First-principles data

[MACE-MPA-0 (machine-learned potential)] Mo1 Pt6 Zn1 (P4/mmm, #123): formation energy = -0.34 eV/atom